formula	space group	method	remark	result
BaSr₃Cl₄Br₄	I4mm, #107	PET-OMAD-S (machine-learned potential)	-	heat of formation -2.42 eV per atom
CaPdAgSi₂	I-4m2, #119	N12	-	heat of formation -0.52 eV per atom
In₂Al₂PSb₃	P3m1, #156	DFT-PBEsol	-	V/N 29.4 Å³/atom
Ag2LiGaF6	Fm-3m	MVS	-	electron effective mass m* 0.48 m0
Ti5TaAu2	P-4m2	DFT-PBEsol	-	V/N 16.2 Å³/atom
zinc-blende magnesium selenide	-	DFT-PBEsol	without LO-TO splitting	ω_max(Γ) 271 cm-1
Zn₂Mg₂SeTe₃	R3m, #160	DFT-r2SCAN	-	ε(0) 8.7
Ba₆Se₃TeS₂	C2/m, #12	DFT-PBEsol	-	heat of formation -2.03 eV per atom
Ba2TlIO6	R-3	DFT-r2SCAN	-	electron effective mass m* 0.62 m0
CuRhAl₂	P4/mmm, #123	DFT-HSE06	-	theoretical band gap 0.00 eV
Y₂RuNi	P4/mmm, #123	r2SCAN+rVV10	-	electronic density of states near the Fermi level (within about 0.2 eV) 0.433 states/eV per atom; direction-averaged Drude plasma frequency 3.915 eV; in-plane Drude plasma frequency 3.382 eV; Drude ħω_p (c-axis component) 4.808 eV; direction-averaged resistivity scaling figure of merit (ρ0λ) 18.75 10⁻¹⁶ Ω m²; in-plane ρλ product 25.24 10⁻¹⁶ Ω m²
Re₃Si₄	I4/mmm, #139	DFT-PBEsol	-	lowest zone-center optical phonon frequency (negative if imaginary) 70.10 cm-1